DFT results

We ran r2SCAN+rVV10 on Ta2 cluster on Pt(111) (most stable isomer lying flat on the surface) (remark: the program warned about an electronic state) and found that its minimum Ta-Ta interatomic distance in the cluster is 3.19 Å, its shortest adsorbate–Pt(surface) distance is 2.34 Å, its net Bader charge of the cluster is 2.56 e, its Σm_Hirshfeld over the cluster atoms (spin only) is 0.6 Bohr magnetons and its binding energy of the cluster to the surface, relative to the free cluster in the same frozen geometry (positive if bound) is 14.06 eV.